At the GLLB-SC level, a sheet of Ti2CO2 (I-4m2) (1 layer) shows an electron effective mass m* of 0.50 m0.
According to PET-OMAD-S (machine-learned potential), zinc-blende GaSb (F-43m) has a polycrystalline P-wave velocity of 3.861 km/s, a transverse elastic wave velocity in the polycrystal of 2.172 km/s and a θD^el of 235.5 K. In experiments on it, the longitudinal speed of sound is 4.26 km/s (298 K), the transverse speed of sound is 2.52 km/s and the Debye temperature is 266 K (zincblende, 300 K).
At the LDA level, a neutral As vacancy (site 1 of 3) in In5P2As3 (Cm) (30-atom cell, from the pure elements) (remark: doubtful: it includes the strain energy of another functional's geometry) shows a formation energy E_f of 2.45 eV.
At the SCAN level, a ZrPtGe₂(100) slab (Pmn2₁, #31) (film thickness 8.2 Å) shows a density of states within about 0.2 eV of the Fermi energy of 0.468 states/eV per atom.